Computed values

At the binary-encounter-Bethe (BEB) theory on G0W0 levels//ωB97X-D3(BJ) level, gaseous InMe (name: methylindium) (remark: not checked against measurements) shows a total electron impact ionisation cross-section at 8 eV of 0.137 Å², a total electron impact ionisation cross-section at 10 eV of 0.758 Å², a total electron impact ionisation cross-section at 12 eV of 1.30 Å², a total electron impact ionisation cross-section at 15 eV of 2.48 Å², a total electron impact ionisation cross-section at 20 eV of 4.26 Å² and a total electron impact ionisation cross-section at 30 eV of 6.51 Å².